Computed values

| Formula | Space group | System | experiment | Method | Remark | m$_{e}$* [m_e] |
|---|---|---|---|---|---|---|
| CsNa$_{2}$Sb | R$\bar{3}$m | - | - | HSEsol | - | 0.14 |
| B2SbAs | Cm | +3% uniaxial strain along [100] | - | WC | - | 0.28 |
| Ge$_{2}$N$_{2}$O | Cmc2$_{1}$ | - | - | mBJ | - | 0.39 |
| RbAlSbH | P6$_{3}$mc | - | - | LDA | - | 0.38 |
| ordered In$_{0.6}$Al$_{0.4}$P | R3m | under biaxial strain of -1% in the (11$\bar{2}$0) plane | - | optPBE-vdW | doubtful | 0.40 |
| Al6N5As | R3 | +1% biaxial strain in the (0001) plane, other dimensions held | - | PBEsol | - | 0.23 |
| CaO | - | - | CaO (phase not stated): electron mass 0.5 m_e (700 K, Hall mobility) | HSE06 | - | 0.55 |
| SrPb$_{2}$Te$_{3}$ | P$\bar{3}$m1 | - | - | r²SCAN+SOC | - | 0.13 |
| C$_{5}$H$_{5}$BrClN | Pca2$_{1}$ | P = 2 GPa | - | HLE16 | - | 5.17 |
| Sn2MgO3 | Pmn21 | -1% biaxial strain in the (001) plane | - | LAK | - | 0.44 |
| BaCaZnS$_{3}$ | Cmcm | - | - | HLE16 | - | 0.63 |
| Lu2CCl2 | R-3m | - | - | PBEsol+D3(BJ) | - | 0.42 |
| RbScGaF$_{7}$ | Imma | - | - | r2SCAN | - | 0.75 |
| Nb4Co4SiGe3 | P-43m | on the lattice of V4Co4SiGe3 | - | PBEsol | - | 0.20 |
| Rb$_{2}$MgBr$_{2}$Cl$_{2}$ | I4/mmm | - | - | r2SCAN | - | 0.38 |
| ordered Zn$_{0.2}$Cd$_{0.8}$Se | I$\bar{4}$ | - | - | WC | - | 0.05 |